Calculated properties

- interstitial H near the interface of SiO2 on relaxed Si0.25Ge0.75(001), within amorphous SiO₂, 1.2 Å off interface 2, attached to 1 Ge in charge state q = +1, to 1 Si in charge state q = -1: r2SCAN (remark: one site in one model; one charge is only metastable; its rebonding leaves an atom further out short of a bond; its depth differs with its charge; the same calculation in HSE06 missed its lab check) transition level above valence band of Si0.25Ge0.75 (+1/-1) -0.02 eV, transition level above valence band of Si0.25Ge0.75 (0/-1) -0.05 eV